Computed values

NiCo3Mo2Si6 (Pm) | WC (remark: doubtful: it includes the strain energy of another functional's geometry) | MoNi2Si3–MoCo2Si3 mixing energy (R3m endmembers as reference): 5.868 meV atom⁻¹